CaGa$_{2}$As$_{2}$O$_{7}$ (R32) by HSE → E$_{form}$ -1.89 eV/atom